Calculated properties

Ga5PAs2Sb2 (R3m) by hybrid DFT (HSE06) → calculated E_g (direct) 0.200 eV